Calculated properties

SiGe7O16 (space group P1, no. 1) / mBEEF (remark: doubtful: it includes the strain energy of another functional's geometry) / mixing energy relative to SiO2 and GeO2 in the C2/c structure: 5.998 meV per atom